Computed values

1. monoclinic Mo4W3 in C2/m, No. 12: EAM (force field) min. optical phonon freq. at Γ (imag. as negative) 139.7 cm^-1
2. tetragonal CaNiP2Zn in I-4m2, No. 119: DFT (PBEsol) min. optical phonon freq. at Γ (imag. as negative) 69.42 cm^-1
3. trigonal CoFeMn in P3m1, No. 156: MEAM (force field) min. optical phonon freq. at Γ (imag. as negative) 93.48 cm^-1
4. trigonal CoCuNi in P3m1, No. 156: EAM (force field) min. optical phonon freq. at Γ (imag. as negative) 108.1 cm^-1
5. rhombohedral GeS3Sn4Te2 in R3m, No. 160: MACE-MPA-0 (machine-learned potential) min. optical phonon freq. at Γ (imag. as negative) 36.21 cm^-1
6. monoclinic NiPdSi2 in P21/m, No. 11: DFT (PBEsol) min. optical phonon freq. at Γ (imag. as negative) 128.0 cm^-1
7. monoclinic MoN6Ti5 in C2/m, No. 12: PET-OMat-S (machine-learned potential) min. optical phonon freq. at Γ (imag. as negative) -123.8 cm^-1
8. monoclinic CoNi3Si2 in P21/m, No. 11: MACE-MPA-0 (machine-learned potential) min. optical phonon freq. at Γ (imag. as negative) 105.6 cm^-1
9. rhombohedral C2ScTa in R-3m, No. 166: DFT (PBE) min. optical phonon freq. at Γ (imag. as negative) 181.6 cm^-1
10. CdHgSSe in P3m1: PET-OMAD-S (machine-learned potential) min. optical phonon freq. at Γ (imag. as negative) 26.34 cm^-1
11. monoclinic MoSeTe in C2/m, No. 12: PET-MAD-S 1.6+D3(BJ) (machine-learned potential) min. optical phonon freq. at Γ (imag. as negative) 19.00 cm^-1
12. TiVN2 in P4/mmm: PET-OMat-S (machine-learned potential) min. optical phonon freq. at Γ (imag. as negative) 158.1 cm^-1
13. cubic Ag3V in Pm-3m, No. 221: DFT (PBE) min. optical phonon freq. at Γ (imag. as negative) 103.8 cm^-1
14. orthorhombic ordered PtGe0.5Si0.5 in Pmma, No. 51: PET-MAD-S 1.6 (machine-learned potential) min. optical phonon freq. at Γ (imag. as negative) 43.20 cm^-1
15. Ba2ScCAs in P-6m2: PET-OMat-S (machine-learned potential) min. optical phonon freq. at Γ (imag. as negative) 36.30 cm^-1
16. TiPdSi2 in Pmc21: MACE-MPA-0 (machine-learned potential) min. optical phonon freq. at Γ (imag. as negative) 47.81 cm^-1
17. tetragonal As2CaCoNi in I-4m2, No. 119: PET-OMat-S (machine-learned potential) min. optical phonon freq. at Γ (imag. as negative) 84.67 cm^-1
18. tetragonal ordered Ta0.5Nb0.5C in P4/mmm, No. 123: DFT (PBEsol) min. optical phonon freq. at Γ (imag. as negative) 183.5 cm^-1
19. rhombohedral BiBr6Sb in R3, No. 146: PBE+D3(BJ) min. optical phonon freq. at Γ (imag. as negative) 38.59 cm^-1, relative permittivity εr (electronic contribution, averaged over directions) 5.146
20. rhombohedral B2TaZr in R-3m, No. 166: PET-MAD-S 1.6 (machine-learned potential) min. optical phonon freq. at Γ (imag. as negative) 167.6 cm^-1
21. rhombohedral ordered InP0.4As0.6 in R3m, No. 160: PET-MAD-S 1.6+D3(BJ) (machine-learned potential) min. optical phonon freq. at Γ (imag. as negative) 31.77 cm^-1
22. trigonal CuGaSSe in P3m1, No. 156: PET-MAD-S 1.6 (machine-learned potential) min. optical phonon freq. at Γ (imag. as negative) 59.66 cm^-1
23. trigonal AgAl3Cu in P3m1, No. 156: PET-OMat-S (machine-learned potential) min. optical phonon freq. at Γ (imag. as negative) 87.16 cm^-1
24. monoclinic Cd2Hg3Se2Te3 in Cm, No. 8: DFT (PBE) min. optical phonon freq. at Γ (imag. as negative) 20.17 cm^-1
25. Ga2Al3P4As in Cm: PET-MAD-S 1.6 (machine-learned potential) min. optical phonon freq. at Γ (imag. as negative) 92.38 cm^-1
26. Zn5S4Te in I-4m2: DFT (PBEsol) min. optical phonon freq. at Γ (imag. as negative) 48.38 cm^-1
27. orthorhombic AsInPt2 in Pmn21, No. 31: PET-OMAD-S (machine-learned potential) min. optical phonon freq. at Γ (imag. as negative) 51.31 cm^-1
28. HfNb2CN2 in Immm: PET-OMat-S (machine-learned potential) min. optical phonon freq. at Γ (imag. as negative) 93.37 cm^-1
29. monoclinic ordered GeSe0.5Te0.5 in Cm, No. 8: DFT (PBEsol) min. optical phonon freq. at Γ (imag. as negative) 64.67 cm^-1
30. MnPdTe2 in P-3m1: MACE-MPA-0 (machine-learned potential) min. optical phonon freq. at Γ (imag. as negative) 44.75 cm^-1
31. orthorhombic CoCu2Ti in Pmmm, No. 47: MACE-MPA-0 (machine-learned potential) min. optical phonon freq. at Γ (imag. as negative) 87.21 cm^-1
32. trigonal C2GeSi2Sn in P3m1, No. 156: PET-OMat-S (machine-learned potential) min. optical phonon freq. at Γ (imag. as negative) 77.17 cm^-1